We ran PBE0 on Sb substituting for Se (site 1 of 2) in HfSeS (Cm) (11.1% Sb) and found that its calculated HOMO-LUMO gap is 0.000 eV.

We ran r²SCAN on the (112̄0) facet of ordered Mg₀.₂Zn₀.₈Te (R3m) (6.5-Å-thick slab) and found that its calculated electronic band gap is 2.1 eV.

When Br_Se (site 1 of 3) in ordered MoSe₁.₅Te₀.₅ (P3m1) (biaxial ε_∥ = -3% on (0001), doping level 1/12) is calculated with PBE+D3(BJ), the cell parameter a is 3.231 Å, the unit-cell parameter c is 13.15 Å, the mean distance between the dopant and its 3 nearest neighbours is 2.600 Å and the relative change in mean atomic volume is 0.169 %.

We ran GGA-PBE on Mn₂NiO₃ (P3̄m1) and found that its largest local magnetic moment (spin contribution) is 3.950 μB.